Computed values

Within hybrid DFT (HSE06), the (H_i–Cu_Ga) defect complex in AsGa (ground-state structure at each charge state q) is found to have a (0/1-) acceptor level above the valence band of 0.17 eV, a pressure coefficient of the (0/-1) transition level relative to the valence band maximum of -2 meV/GPa and a rate of change with pressure of EC − ET for the (0/-1) level of 120 meV/GPa.

Within DD-RSH-CAM, Fe on Ti's site in anatase TiO2 [I41/amd] (remark: not converged with the cell's size; less sure for a partly filled d or f shell; a charge may not be stable; this method missed its lab check) is found to have a (1-/2-) double acceptor level above the valence band of 4.11 eV and a (1-/2-) double acceptor level below the conduction band of 0.55 eV.

vacant S site in freestanding monolayer GaS was studied in r²SCAN+rVV10 with spin–orbit coupling (remark: such values missed their lab check), where its (2+/1+) double donor level above the valence band equals -0.47 eV, its (2+/1+) double donor level below the conduction band equals 3.27 eV, its (+2/+1) charge transition level relative to the vacuum level equals -6.96 eV, its (1+/0) donor level above the valence band equals 0.12 eV, its (1+/0) donor level below the conduction band equals 2.68 eV and its (+1/0) charge transition level relative to the vacuum level equals -6.37 eV.

Sb_B in hexagonal BN was studied in DD-RSH-CAM, where its (2+/1+) double donor level above the valence band equals 1.13 eV, its (2+/1+) double donor level below the conduction band equals 5.60 eV, its (1+/0) donor level above the valence band equals 1.40 eV, its (1+/0) donor level below the conduction band equals 5.33 eV, its (0/2-) transition level above the valence band equals 5.81 eV and its (0/2-) transition level below the conduction band equals 0.92 eV.

F on O's site next to a vacancy of O in alpha-quartz SiO2 [P3221] (in its lowest form at each charge) was studied in DFT (r2SCAN) (remark: not checked against measurements), where its (1+/0) donor level above the valence band equals 4.08 eV, its pressure coefficient of the (+1/0) transition level relative to the valence band maximum equals 87 meV/GPa and its rate of change with pressure of EC − ET for the (+1/0) level equals 6 meV/GPa.

Within DFT (r2SCAN), the (V_N–Mg_Si) defect complex in beta-N4Si3 [#176] (ground-state structure at each charge state q) (remark: not checked against measurements) is found to have a (1-/2-) double acceptor level above the valence band of 3.68 eV, a pressure coefficient of the (-1/-2) transition level relative to the valence band maximum of 25 meV/GPa and a rate of change with pressure of EC − ET for the (-1/-2) level of -10 meV/GPa.

Within DD-RSH-CAM, As_i in ordered Hf0.5Zr0.5O2 [#4] (atomically ordered alloy) (remark: a lower state may be missing; this method missed its lab check) is found to have a (3+/1+) transition level above the valence band of 3.84 eV, a (3+/1+) transition level below the conduction band of 2.90 eV, a (1+/1-) transition level above the valence band of 4.30 eV and a (1+/1-) transition level below the conduction band of 2.44 eV.

Ti_La in hexagonal La2O3 was studied in DD-RSH-CAM (remark: less sure for a partly filled d or f shell; r2SCAN misplaces the host's 4f levels; a charge may not be stable; an unsure finite-size correction; the host's gap may be too wide; this method missed its lab check), where its (4-/5-) transition level above the valence band equals 6.04 eV and its (4-/5-) transition level below the conduction band equals 0.24 eV.